Simulation summary

O6TiY2Zn (space group R-3); DFT (LDA); reciprocal of the direction-averaged inverse hole effective mass 0.997 m₀
Al3Co2Ni (space group C2/m); PET-OMat-S (machine-learned potential); ΔH_f -0.42 eV/atom
Ba2Bi2O2Te3 (space group C2/m); DFT (LDA) (remark: doubtful: it includes the strain energy of another functional's geometry); ΔH_f -1.51 eV/atom
BaCaHgSb2 (space group Cmc21); PBE0; calculated direct band gap 1.201 eV